Computed values

| compound | space group | system | method | remark | result |
|---|---|---|---|---|---|
| CsK2LiCl4 | Cmmm, #65 | - | HLE16 | - | average high-frequency dielectric constant 2.090; directionally averaged long-wavelength refractive index 1.446 |
| In2Al3As3P2 | R3m, #160 | - | PBEsol | doubtful | average high-frequency dielectric constant 10.22; directionally averaged long-wavelength refractive index 3.197 |
| CsScCdF6 | P312, #149 | - | GAM | - | average high-frequency dielectric constant 2.080; directionally averaged long-wavelength refractive index 1.442; signed birefringence (nε − nω) -0.047 |
| GeTe2 | Fdd2, #43 | - | r2SCAN | doubtful | average high-frequency dielectric constant 8.669; directionally averaged long-wavelength refractive index 2.944 |
| MgTlF3 | Pm-3m | - | PBEsol | - | average high-frequency dielectric constant 3.271; directionally averaged long-wavelength refractive index 1.809; signed birefringence (nε − nω) 0.000 |
| InGaY2N4 | R3m, #160 | uniaxially strained by +1.2% along [11-20] | PBEsol | doubtful | average high-frequency dielectric constant 7.790; directionally averaged long-wavelength refractive index 2.791 |
| BaCaBiSbO6 | R3, #146 | - | AM05 | - | average high-frequency dielectric constant 5.147; directionally averaged long-wavelength refractive index 2.269; signed birefringence (nε − nω) -0.096 |
| Cs2Li2ThO4 | C2/m, #12 | lattice fixed to that of Rb2Li2ThO4 | HLE16 | - | average high-frequency dielectric constant 3.103; directionally averaged long-wavelength refractive index 1.762 |